First-principles data

Ti6Mo2Cu3Ni [I4mm] by PET-OMat-S (machine-learned potential) → frequency of the highest optical mode at Γ in the computed cell 275.3 1/cm
K2ScSbTe2S2 [P2/m] by r2SCAN → frequency of the highest optical mode at Γ in the computed cell 253.5 1/cm
Nb3Mn2Ag [P4/mmm] by SevenNet-0 (machine-learned potential) → frequency of the highest optical mode at Γ in the computed cell 236.3 1/cm
Ba3SrO4 [Pm-3m] by r2SCAN → frequency of the highest optical mode at Γ in the computed cell 234.3 1/cm
B2 RuHf [Pm-3m] by PBEsol → frequency of the highest optical mode at Γ in the computed cell 209.0 1/cm, Poisson's ratio νH in the Hill approximation 0.289, longitudinal acoustic velocity (polycrystalline average) 5.032 km/s, isotropic aggregate VS 2.743 km/s, Debye temperature from elastic wave velocities 358.2 K
Ti2Rh4SiGe [Cmmm] by SevenNet-0 (machine-learned potential) → frequency of the highest optical mode at Γ in the computed cell 259.3 1/cm
Ag3Al2GaSe6 [P31m] by PET-OMat-S (machine-learned potential) → frequency of the highest optical mode at Γ in the computed cell 312.0 1/cm, mixing energy relative to AgAlSe2 and AgGaSe2 in the P3m1 structure 1.003 meV atom⁻¹
MgPt3 [Fmmm] by EAM (force field) → frequency of the highest optical mode at Γ in the computed cell 387.9 1/cm
AgVO3 [R-3] by HSE06 → frequency of the highest optical mode at Γ in the computed cell 848.4 1/cm
CoMo3 [C2/m] by PET-OMat-S (machine-learned potential) → frequency of the highest optical mode at Γ in the computed cell 249.2 1/cm
Tl2Cu6SeS3 [Cm] by PBEsol → frequency of the highest optical mode at Γ in the computed cell 335.1 1/cm, mixing energy relative to TlCu3Se2 and TlCu3S2 in the C2/m structure 3.486 meV atom⁻¹
zinc-blende CdS by PBEsol → frequency of the highest optical mode at Γ in the computed cell 285.6 1/cm
Mg2CdHgS2Se2 [Pmm2] by r2SCAN → frequency of the highest optical mode at Γ in the computed cell 335.8 1/cm, mixing energy relative to Cd3HgS2Se2 and Mg3HgS2Se2 in the Pmm2 structure 0.842 meV atom⁻¹
CsRb3C4N4 [Fmm2] by PBEsol → frequency of the highest optical mode at Γ in the computed cell 2092 1/cm, mixing energy relative to RbCN and CsCN in the Pmmn structure 1.795 meV atom⁻¹
MgHg3Te4 [P-43m] by LDA → frequency of the highest optical mode at Γ in the computed cell 255.3 1/cm
In2Sb2SeSTe4 [Cm] by rVV10 → frequency of the highest optical mode at Γ in the computed cell 188.9 1/cm, mixing energy relative to InSbSeTe2 and InSbSTe2 in the C2/m structure 3.271 meV atom⁻¹
SbSeBr [P3m1] by rVV10 → frequency of the highest optical mode at Γ in the computed cell 199.1 1/cm
SrCaTi2SnO8 [Cm] by Hartree-Fock → frequency of the highest optical mode at Γ in the computed cell 750.6 1/cm
Al2GaAsP2 [I-4m2] by PET-OMAD-S (machine-learned potential) → frequency of the highest optical mode at Γ in the computed cell 430.3 1/cm
KNaAl2Po3Te [C2] by HSE06 → frequency of the highest optical mode at Γ in the computed cell 323.4 1/cm, mixing energy relative to Na2Al2Po3Te and K2Al2Po3Te in the Fmm2 structure 7.102 meV atom⁻¹
half-Heusler LuNiSb [F-43m] by r2SCAN → frequency of the highest optical mode at Γ in the computed cell 189.5 1/cm
YHSeS [Pm] by LDA → frequency of the highest optical mode at Γ in the computed cell 2514 1/cm
Fe2NiSi [Imm2] by PET-OMat-S (machine-learned potential) → frequency of the highest optical mode at Γ in the computed cell 319.3 1/cm
HfZrO4 [P-4m2], 1 + 1 superlattice by LDA → frequency of the highest optical mode at Γ in the computed cell 671.6 1/cm
Cd5STe3Se [P1] by HSE06 → frequency of the highest optical mode at Γ in the computed cell 253.1 1/cm, mixing energy relative to Cd5STe4 and Cd5SSe4 in the I-4 structure 4.741 meV atom⁻¹
fluorite-type BaBr2 [Fm-3m] by vdW-DF → frequency of the highest optical mode at Γ in the computed cell 122.1 1/cm
Cs3Na3H4F2 [Amm2] by SevenNet-l3i5 (machine-learned potential) → frequency of the highest optical mode at Γ in the computed cell 787.0 1/cm
AlGa2PAs2 [I-4m2] by HSEsol → frequency of the highest optical mode at Γ in the computed cell 403.6 1/cm
TiIrAl2 [Cmmm] by PET-OMat-S (machine-learned potential) → frequency of the highest optical mode at Γ in the computed cell 354.1 1/cm
MnZnCl2 [C2/m], on the lattice of MnHgCl2 by r2SCAN → frequency of the highest optical mode at Γ in the computed cell 261.0 1/cm, maximum site-projected spin moment 4.554 μB
CuAl2-type Ta2Ni [I4/mcm] by EAM (force field) → frequency of the highest optical mode at Γ in the computed cell 301.0 1/cm
Te3SeO8 [Ama2] by r²SCAN+D3(BJ) → frequency of the highest optical mode at Γ in the computed cell 858.6 1/cm